Computed values

We ran r2SCAN meta-GGA on the (11-20) surface of HfTaCN (P3m1) (6.2 Å film) and found that its mean distance to the nearest neighbour is 2.098 Å, its distance between the film's outermost nuclei is 4.715 Å and its shortest distance between two atoms is 2.021 Å.

We ran DFT (PBEsol) on Au5LuY2 (#38) and found that its mean distance from Lu to its 8 nearest neighbours is 2.920 Å.